First-principles data

monoclinic CaMn₂As₂ (P2₁/m) by DFT-PBEsol (remark: doubtful) -> density ρ 5.790 g/cm^3, mean nearest-neighbour (NN) spacing 2.515 Å, a 6.874 Å, length of lattice vector b 3.603 Å, lattice constant c 6.979 Å, ∠(a, c) of the conventional cell 95.82 °
rhombohedral LaSc₂N (R3̄m) by DFT-PBEsol -> density ρ 5.062 g/cm^3, mean nearest-neighbour (NN) spacing 2.477 Å, a 3.239 Å, lattice constant c 26.30 Å, mean La-site bond distance (CN = 12) 3.465 Å
cubic LaPdP (F4̄3m) by DFT-HSE06 -> density ρ 6.724 g/cm^3, mean nearest-neighbour (NN) spacing 2.809 Å, a 6.487 Å, mean P-site bond distance (CN = 4) 2.809 Å
Mg3HgO4 (Cmmm) by DFT-r2SCAN -> density ρ 6.525 g/cm^3, mean nearest-neighbour (NN) spacing 2.138 Å, a 6.297 Å, length of lattice vector b 8.804 Å, lattice constant c 3.098 Å, mean O-site bond distance (CN = 6) 2.210 Å